Computed values

## Cd1 Ga2 Se2 Te2 in C2, no. 5, antimony dopant on a tellurium site (Sb_Te), 1 of 10 replaced
r2SCAN meta-GGA results
net spin magnetisation per cell: 1 μ_B
maximum spin magnetic moment on a single atom: 0.328 μ_B